Calculated properties

BEEF-vdW predicts that a (010) slab of Ga₂Zn₆Mg [Immm] (14.9 Å film) (remark: doubtful: it includes the strain energy of another functional's geometry) has a surface energy of 0.65 J/m2.

r²SCAN+SOC gives the (11-20) surface of Zr2Se [P63/mmc] (6.9 Å film) (remark: doubtful: it includes the strain energy of another functional's geometry) a surface energy of 1.58 J/m2.

SCAN+rVV10 gives a (110) slab of IrZrScMg [F4̄3m] (4.7 Å film) (remark: doubtful: it includes the strain energy of another functional's geometry) a surface energy of 1.41 J/m2.

DFT-r2SCAN predicts that a (110) slab of Bi₃NaO₄Br₂ [Amm2] (7.8 Å film) has a surface energy of 0.60 J/m2.

DFT-PBEsol gives a (100) slab of AlInZr₂ [I4/mmm] (6.5 Å film) a surface energy of 1.55 J/m2.

DFT-PBEsol gives the (010) surface of Cs2PdBi2 [Cmcm] (15.1 Å film) a surface energy of 0.14 J/m2.

DFT-HSE06 predicts that a (112̄0) slab of GaCuZr [P6̄m2] (10.4 Å film) (remark: doubtful: it includes the strain energy of another functional's geometry) has a surface energy of 1.98 J/m2.

DFT-HSE06 predicts that a (110) slab of Ni₇Ir₃ [C2/m] (10.4 Å film) (remark: doubtful: it includes the strain energy of another functional's geometry) has a surface energy of 2.54 J/m2.